Task: estimate the r2SCAN+rVV10 result for the reaction Si-H + CH3OH → Si-OCH3 + H2 of one molecule with one Si-H bond in a-Si:H (10% H, H12Si108 cell) (at one 1.5 Å bond picked for a low transition state, with the attacked Si bonded to H at 1.50, Si at 2.32, Si at 2.36 and Si at 2.37 Å, and the leaving H to 1 Si, at the transition state) (remark: a learned potential made the glass).
Answer: imaginary wavenumber with the rest of the glass held still 1129 cm-1, distance from the attacked Si to the leaving H 1.85 Å, distance from the attacked Si to the molecule's O 1.85 Å, distance from the molecule's O to the transferred H 1.16 Å and distance from the leaving H to the transferred H 1.08 Å

Task: estimate the r2SCAN+rVV10 result for the reaction Se-Se + H2 → Se-H + H-Se of one molecule with one Se-Se bond in As2Se3 in non-crystalline form (at one 2.37 Å bond picked as typical, with the attacked Se bonded to 1 Se and 1 As, and the leaving Se to 1 Se and 1 As at an angle of 101° to the bond, at the transition state) (remark: a learned potential made the glass; other bonds change too).
Answer: imaginary wavenumber with the rest of the glass held still 214 cm-1, distance from the attacked Se to the leaving Se 3.89 Å, distance from the attacked Se to the molecule's attacking H 2.02 Å, distance from the molecule's attacking H to the transferred H 0.83 Å and distance from the leaving Se to the transferred H 1.98 Å

Task: estimate the r2SCAN+rVV10 result for the reaction C=C + NH3 → C(NH2)-CH of one molecule with one C=C bond in C96H54 model of a-C:H at 36 at% H (at one 1.32 Å bond picked as typical, with the attacked C bonded to 3 C, and the double bond's other C to 3 C at angles of 116° and 126° to the bond, at the transition state) (remark: the glass is a bond-switching model).
Answer: imaginary wavenumber with the rest of the glass held still 471 cm-1, distance from the attacked C to the double bond's other C 1.44 Å, distance from the attacked C to the molecule's N 2.29 Å, distance from the molecule's N to the transferred H 1.62 Å and distance from the double bond's other C to the transferred H 1.14 Å

Task: estimate the r2SCAN+rVV10 result for the reaction Si-O + CH3OH → Si-OCH3 + H-O of one molecule with one Si-O bond in OSG network (SiCOH) of composition Si30C10O55H30 with a third as many CH3 groups as silicon atoms (transition state of the reaction at one 1.62 Å bond chosen for a low-energy saddle point, where the Si under attack has 4 O neighbours and the leaving O has 2 Si, its other bond lying at 122° to this one) (remark: the glass is a bond-switching model; a higher saddle may lie on the way).
Answer: imaginary wavenumber with the rest of the glass held still 857 cm-1, distance from the attacked Si to the leaving O 1.87 Å, distance from the attacked Si to the molecule's O 1.75 Å, distance from the molecule's O to the transferred H 1.16 Å and distance from the leaving O to the transferred H 1.24 Å

Task: estimate the r2SCAN+rVV10 result for the reaction Si-OH + CH3OH → Si-OCH3 + H2O of one molecule with one Si-OH bond in a-SiO2 (1 OH per 6 Si, Si36O75H6 supercell) (at one 1.61 Å bond picked as typical, with the attacked Si bonded to 4 O, and the leaving O to 1 H and 1 Si at an angle of 127° to the bond, at the transition state) (remark: the glass is a bond-switching model; the highest of 2 saddles; a higher saddle may lie on the way).
Answer: imaginary wavenumber with the rest of the glass held still 726 cm-1, distance from the attacked Si to the leaving O 1.78 Å, distance from the attacked Si to the molecule's O 1.86 Å, distance from the molecule's O to the transferred H 1.33 Å and distance from the leaving O to the transferred H 1.11 Å

Task: estimate the r2SCAN+rVV10 result for the reaction Hf-O + NH3 → Hf-NH2 + H-O of one molecule with one Hf-O bond in amorphous Hf2Si2O5N2 (at one 2.24 Å bond picked for a low transition state, with the attacked Hf bonded to 6 O, and the leaving O to 1 Si and 2 Hf at angles of 98° and 142° to the bond, at the transition state) (remark: a learned potential made the glass; other bonds change too).
Answer: imaginary wavenumber with the rest of the glass held still 424 cm-1, distance from the attacked Hf to the leaving O 2.91 Å, distance from the attacked Hf to the molecule's N 2.64 Å, distance from the molecule's N to the transferred H 1.35 Å and distance from the leaving O to the transferred H 1.15 Å

Task: estimate the r2SCAN+rVV10 result for the reaction Si-H + HBr → Si-Br + H2 of one molecule with one Si-H bond in hydrogenated amorphous silicon carbide (SiC:H) with 42% H (modelled as Si40C44H60) (at one 1.49 Å bond picked for a low transition state, with the attacked Si bonded to 1 H and 3 C, and the leaving H to 1 Si, at the transition state) (remark: the glass is a bond-switching model).
Answer: imaginary wavenumber with the rest of the glass held still 252 cm-1, distance from the attacked Si to the leaving H 1.92 Å, distance from the attacked Si to the molecule's Br 2.99 Å, distance from the molecule's Br to the transferred H 2.17 Å and distance from the leaving H to the transferred H 0.80 Å

Q: What does r2SCAN+rVV10 give for the reaction Si-H + NH3 → Si-NH2 + H2 of one molecule with one Si-H bond in silicon-rich amorphous SiN:H containing 13 at.% hydrogen (modeled as Si52N56H16) (at one 1.49 Å bond picked as typical, with the attacked Si bonded to 1 H, 2 N and 1 Si, and the leaving H to 1 Si, at the transition state) (remark: the glass is a bond-switching model; a higher saddle may lie on the way)?
A: The imaginary wavenumber with the rest of the glass held still is 503 cm-1, the distance from the attacked Si to the leaving H is 2.16 Å, the distance from the attacked Si to the molecule's N is 1.86 Å, the distance from the molecule's N to the transferred H is 1.03 Å and the distance from the leaving H to the transferred H is 2.18 Å.